Simulation summary

Crystal; Symmetry; System; Method; Remark; Result; experiment
VPd6Au2; C2/m; -; r2SCAN; -; "density of states within about 0.4 eV of the Fermi level 0.848 states/eV per atom; spin polarisation near the Fermi level 30.04 %; largest spin moment on one atom 1.734 μB"; -
ZrNi2In5 (100); I4/mmm; t_film = 10.8 Å; HSE06; -; density of states within about 0.2 eV of the Fermi level 0.406 states/eV per atom; -
Y3Au5; P-62m; -; PET-OMAD-S (machine-learned potential); -; volume 21 Å³ per atom; -
TiNi4P2 (001); P42/mnm; t_film = 8.8 Å; HSE06; doubtful: it includes the strain energy of another functional's geometry; surface energy 2.0 J/m²; -
C14 Laves phase KNa2; -; -; r2SCAN; -; density of states within about 0.4 eV of the Fermi level 0.552 states/eV per atom; -
VMo2S4; P-1; W_Mo, 1 of 8 replaced; r2SCAN; -; net spin moment of the cell 0.005 μB; -
4H-SiC; P63mc; -; GW (G0W0@r2SCAN); -; "calculated widest gap near the Fermi level 3.097 eV; calculated gap between filled and empty levels 3.097 eV"; band gap = 3.23 eV (4H, approximate)
Sr2Pt4NiSi3; P-4m2; Sn_Si (5-fold site), 1 of 12 replaced; HSEsol; -; density of states within about 0.4 eV of the Fermi level 0.422 states/eV per atom; -
LaY4Al2 (10-11); R-3m; t_film = 4.5 Å; HSE06; -; calculated band gap 0.0 eV; -
rhombohedral double perovskite Ba2BiTaO6; -; Ni_Bi, 1 of 4 replaced; PBEsol; doubtful; substitution energy 1.8 eV; -
Ir4Zn5 (110); I4/mmm; t_film = 11.2 Å; PBEsol; -; surface energy 2.5 J/m²; -
Fe5Co6Al; Immm; -; r2SCAN; -; formation energy -0.3 eV per atom; -